Simulation summary

According to MACE-MPA-0 (machine-learned potential), GdOH in R-3m (-1.5% biaxial strain in the (0001) plane) has an energy difference ΔE with respect to the unstrained lattice of 3.954 meV/atom and an average of the two in-plane principal stresses (tension taken as positive) of -3.255 GPa.
At the PBEsol+D3(BJ) level, dibarium trisilicate in P21 (+1.5% biaxial strain in the (001) plane) shows an energy difference ΔE with respect to the unstrained lattice of 2.287 meV/atom and an average of the two in-plane principal stresses (tension taken as positive) of 1.629 GPa.